Simulation summary

reaction Ir(EtCp)(chd)* → Ir(cyclo[CH2CHCHCHCHCH])(EtCp)* + H* on Ir(111) precovered with 3.7 NH per nm², 1.61 nm² cell, chd: 1,3-cyclohexadiene
functional: harmonic transition-state theory on RPBE//rev-vdW-DF2
remark: the layer has a lower arrangement that the search missed; the search may have missed a lower arrangement of the layer; may be too fast, as any rise to the separated fragments isn't counted; the reactant is unbound in this method, so this means little
lg(k_fwd/s⁻¹) at 200 °C: 0.5
lg(k_fwd/s⁻¹) at 300 °C: 2.7
lg(k_fwd/s⁻¹) at 400 °C: 4.3

reaction Pt(CH2CHCH2)2* → Pt(CH2CHCH2)* + CH2CHCH2* on Si-terminated PtSi(011) (axes b < a < c) precovered with 3.8 CH3 per nm², A = 1.58 nm²
functional: harmonic transition-state theory on RPBE//rev-vdW-DF2
remark: the layer rearranges into a higher form than its reference, and a lower one may exist; only an estimate, as no saddle converged; may be too fast, as any rise to the separated fragments isn't counted
lg(k_fwd/s⁻¹) at 200 °C: 10.3
lg(k_fwd/s⁻¹) at 300 °C: 10.8
lg(k_fwd/s⁻¹) at 400 °C: 11.3
common logarithm of the reaction probability per surface collision from the gas phase at 300 °C, layer blocking not included: -5.8

MoO₂Br₂* + SiI₃* → MoO₂Br* + SiBrI₃* on Mo/Si-terminated t-MoSi₂(110)
functional: harmonic transition-state theory on rev-vdW-DF2
remark: this method missed its lab check on barriers; a much lower path may exist
base-10 logarithm of the per-site forward rate constant in s⁻¹ at 200 °C and unit coverages: -0.7
base-10 logarithm of the per-site forward rate constant in s⁻¹ at 300 °C and unit coverages: 1.7
base-10 logarithm of the per-site forward rate constant in s⁻¹ at 400 °C and unit coverages: 3.4
log10 of the reverse rate constant in s⁻¹ at 300 °C, per site at unit coverages: 7.3

elementary step AlH₃Cl(ads) + ZrCl₃(ads) → ZrHCl₃(ads) + AlH₂Cl(ads) on Al-terminated D0_23 ZrAl₃(110)
functional: harmonic transition-state theory on rev-vdW-DF2
remark: this method missed its lab check on barriers
base-10 logarithm of the per-site forward rate constant in s⁻¹ at 200 °C and unit coverages: 12.2
base-10 logarithm of the per-site forward rate constant in s⁻¹ at 300 °C and unit coverages: 12.4
base-10 logarithm of the per-site forward rate constant in s⁻¹ at 400 °C and unit coverages: 12.6
log10 of the reverse rate constant in s⁻¹ at 300 °C, per site at unit coverages: 5.4

the reaction CH2N* → CH2* + N* on Si/Ti-terminated Ti5Si3(0001)
functional: harmonic transition-state theory on r²SCAN+rVV10//rev-vdW-DF2
remark: the same calculation in rev-vdW-DF2 missed its lab check on barriers; run without spin, with rev-vdW-DF2's change with spin added; the program warned about an electronic state
lg(k_fwd/s⁻¹) at 200 °C: 2.6
lg(k_fwd/s⁻¹) at 300 °C: 4.5
lg(k_fwd/s⁻¹) at 400 °C: 5.8

reaction Mo(CH2CHCH2)Cp(CO)2* + O* → MoCp(CO)2* + CH2CH(CH2)O* on Mo(111)
functional: harmonic transition-state theory on r²SCAN+rVV10//rev-vdW-DF2
remark: the same calculation in rev-vdW-DF2 missed its lab check on barriers; a lower path, on which other bonds change too, may exist; the barrier may be far too high, as the path may not begin at the reactant's lowest pose; only an estimate, as no saddle converged
base-10 logarithm of the per-site forward rate constant in s⁻¹ at 200 °C and unit coverages: -2.8
base-10 logarithm of the per-site forward rate constant in s⁻¹ at 300 °C and unit coverages: 0.1
base-10 logarithm of the per-site forward rate constant in s⁻¹ at 400 °C and unit coverages: 2.2
log10 of the reverse rate constant in s⁻¹ at 300 °C, per site at unit coverages: 5.1

H transfer to the surface, SiH₃OC(CF₃)(CHC(CF₃)(O))* → SiH₂OC(CF₃)(CHC(CF₃)(O))* + H*, on Rh(100)
functional: harmonic transition-state theory on optB88-vdW//rev-vdW-DF2
remark: the same calculation in rev-vdW-DF2 missed its lab check on barriers; it probably has a faster way to split; the saddle is mainly another motion than the bond's breaking
lg(k_fwd/s⁻¹) at 200 °C: 11.6
lg(k_fwd/s⁻¹) at 300 °C: 11.9
lg(k_fwd/s⁻¹) at 400 °C: 12.1
log10 of the reverse rate constant in s⁻¹ at 300 °C, per site at unit coverages: 2.6
log10 γ at 300 °C, γ = reaction probability per gas-surface collision: 0.0

cleavage of chlorine from surface-bound Al(CH₃)₂Cl, with Al(CH₃)₂ and Cl both staying adsorbed, on Ni₂Al₃(101̄1) terminated by aluminum
functional: harmonic transition-state theory on optB88-vdW//rev-vdW-DF2
remark: the same calculation in rev-vdW-DF2 missed its lab check on barriers
lg(k_fwd/s⁻¹) at 200 °C: 9.8
lg(k_fwd/s⁻¹) at 300 °C: 10.3
lg(k_fwd/s⁻¹) at 400 °C: 10.7
log10 of the reverse rate constant in s⁻¹ at 300 °C, per site at unit coverages: 9.8
log10 γ at 300 °C, γ = reaction probability per gas-surface collision: 0.0

the reaction N2O* → N2* + O* on Ru(0001) precovered with 2.9 tmm per nm², 1.02 nm² cell, tmm: trimethylenemethane
functional: harmonic transition-state theory on rev-vdW-DF2
remark: this method missed its lab check on clean surfaces' barriers; the saddle has no imaginary mode on a rigid slab; the saddle is mainly another motion than the bond's breaking
lg(k_fwd/s⁻¹) at 200 °C: 10.5
lg(k_fwd/s⁻¹) at 300 °C: 11.1
lg(k_fwd/s⁻¹) at 400 °C: 11.4
log10 of the reverse rate constant in s⁻¹ at 300 °C, per site at unit coverages: -11.1
common logarithm of the reaction probability per surface collision from the gas phase at 300 °C, layer blocking not included: 0.0

the reaction Al(C2H5)3* → Al(C2H5)2* + C2H5* on Al-terminated Al3Ti(110) precovered with 2.9 CH3CH(CH3)O per nm², 1.4 nm² cell
functional: harmonic transition-state theory on RPBE//rev-vdW-DF2
remark: an adsorbed state may be short-lived; the layer rearranges into a lower form than its reference; may be too fast, as any rise to the separated fragments isn't counted; the reactant is unbound in this method, so this means little
lg(k_fwd/s⁻¹) at 200 °C: 4.0
lg(k_fwd/s⁻¹) at 300 °C: 5.1
lg(k_fwd/s⁻¹) at 400 °C: 5.9

the reaction SiHCl3* → SiCl3* + H* on Co/Si-terminated CoSi(100) precovered with 3.4 CH2CHCH2 per nm², 1.17 nm² cell
functional: harmonic transition-state theory on RPBE//rev-vdW-DF2
remark: the layer rearranges into a higher form than its reference, and a lower one may exist; may be too fast, as any rise to the separated fragments isn't counted; the reactant is unbound in this method, so this means little
lg(k_fwd/s⁻¹) at 200 °C: 12.3
lg(k_fwd/s⁻¹) at 300 °C: 12.5
lg(k_fwd/s⁻¹) at 400 °C: 12.7

RuAl(100) surface reaction Al(CH₃)₂Cl* → Al(CH₃)₂* + Cl* (Al-terminated slab, 14.9 at./nm² of preadsorbed Al), A = 1.07 nm²
functional: harmonic transition-state theory on rev-vdW-DF2
remark: this method missed its lab check on clean surfaces' barriers; the layer is metastable; may be too fast, as any rise to the separated fragments isn't counted
lg(k_fwd/s⁻¹) at 200 °C: 10.6
lg(k_fwd/s⁻¹) at 300 °C: 11.1
lg(k_fwd/s⁻¹) at 400 °C: 11.5
log10 γ at 300 °C, γ = reaction probability per gas-surface collision: 0.0

AlHI₂* → AlI₂* + H* step on the (001) face of Al/Cu-terminated η2-CuAl, indexed with b < c < a
functional: harmonic transition-state theory on optB88-vdW//rev-vdW-DF2
remark: the same calculation in rev-vdW-DF2 missed its lab check on barriers
lg(k_fwd/s⁻¹) at 200 °C: 6.6
lg(k_fwd/s⁻¹) at 300 °C: 7.9
lg(k_fwd/s⁻¹) at 400 °C: 8.7
log10 of the reverse rate constant in s⁻¹ at 300 °C, per site at unit coverages: 8.4
log10 γ at 300 °C, γ = reaction probability per gas-surface collision: 0.0

Hf(NH)I₃* → Hf(NH)I₂* + I* on Hf/N-terminated HfN(100)
functional: harmonic transition-state theory on optB88-vdW//rev-vdW-DF2
remark: the same calculation in rev-vdW-DF2 missed its lab check on barriers
lg(k_fwd/s⁻¹) at 200 °C: 6.3
lg(k_fwd/s⁻¹) at 300 °C: 7.4
lg(k_fwd/s⁻¹) at 400 °C: 8.2
log10 of the reverse rate constant in s⁻¹ at 300 °C, per site at unit coverages: 11.2

reaction Ni(PF3)* → Ni* + PF3* on Ni/Si-terminated NiSi(010) (axes b < a < c)
functional: harmonic transition-state theory on rev-vdW-DF2
remark: this method missed its lab check on barriers; the surface itself rearranges; no saddle, as the path falls straight to the products
lg(k_fwd/s⁻¹) at 200 °C: 7.4
lg(k_fwd/s⁻¹) at 300 °C: 8.3
lg(k_fwd/s⁻¹) at 400 °C: 8.9
log10 of the reverse rate constant in s⁻¹ at 300 °C, per site at unit coverages: 12.2

the reaction AlH(N(CH3)3)* → AlH* + N(CH3)3* on Al/Cu-terminated θ-CuAl2(101)
functional: harmonic transition-state theory on RPBE//rev-vdW-DF2
lg(k_fwd/s⁻¹) at 200 °C: 6.8
lg(k_fwd/s⁻¹) at 300 °C: 8.0
lg(k_fwd/s⁻¹) at 400 °C: 8.9
log10 of the reverse rate constant in s⁻¹ at 300 °C, per site at unit coverages: 9.5

the reaction cyclo[C(CH3)CH(SiI2)CHCHCH]* → (MeCp)* + SiI2* on Sc/Si-terminated ScSi(010) (axes c < a < b)
functional: harmonic transition-state theory on rev-vdW-DF2
remark: this method missed its lab check on barriers; a reactant or product has no intact minimum
lg(k_fwd/s⁻¹) at 200 °C: 8.1
lg(k_fwd/s⁻¹) at 300 °C: 8.9
lg(k_fwd/s⁻¹) at 400 °C: 9.6

CoH(PF₃)₄(ads) → Co(PF₃)₄(ads) + H(ads) on CoSi₂(111) (Si termination, I precoverage 4.7 nm⁻²), A = 1.49 nm²
functional: harmonic transition-state theory on RPBE//rev-vdW-DF2
remark: may be too fast, as any rise to the separated fragments isn't counted; the reactant is unbound in this method, so this means little
lg(k_fwd/s⁻¹) at 200 °C: -6.3
lg(k_fwd/s⁻¹) at 300 °C: -3.1
lg(k_fwd/s⁻¹) at 400 °C: -0.7

Mo(PF₃)* ⟶ Mo* + PF₃* dissociation on the Si-terminated (110) facet of Mo₅Si₃
functional: harmonic transition-state theory on rev-vdW-DF2
remark: this method missed its lab check on barriers; a ligand is bound by another atom than usual
lg(k_fwd/s⁻¹) at 200 °C: 0.0
lg(k_fwd/s⁻¹) at 300 °C: 2.3
lg(k_fwd/s⁻¹) at 400 °C: 3.8

the reaction Pt(CH2CHCH2)2* → Pt(CH2CHCH2)(CH2CCH2)* + H* on Pt(111)
functional: harmonic transition-state theory on optB88-vdW//rev-vdW-DF2
remark: the same calculation in rev-vdW-DF2 missed its lab check on barriers
lg(k_fwd/s⁻¹) at 200 °C: 6.0
lg(k_fwd/s⁻¹) at 300 °C: 7.3
lg(k_fwd/s⁻¹) at 400 °C: 8.3
log10 of the reverse rate constant in s⁻¹ at 300 °C, per site at unit coverages: 6.6
log10 γ at 300 °C, γ = reaction probability per gas-surface collision: 0.0

the reaction Ni(CH2CHCH2)2* + H* → Ni(CH2CHCH2)* + CH3CHCH2* on Al-terminated NiAl(100)
functional: harmonic transition-state theory on optB88-vdW//rev-vdW-DF2
remark: the same calculation in rev-vdW-DF2 missed its lab check on barriers; only an estimate, as no saddle converged
base-10 logarithm of the per-site forward rate constant in s⁻¹ at 200 °C and unit coverages: 3.0
base-10 logarithm of the per-site forward rate constant in s⁻¹ at 300 °C and unit coverages: 5.0
base-10 logarithm of the per-site forward rate constant in s⁻¹ at 400 °C and unit coverages: 6.4
log10 of the reverse rate constant in s⁻¹ at 300 °C, per site at unit coverages: -1.5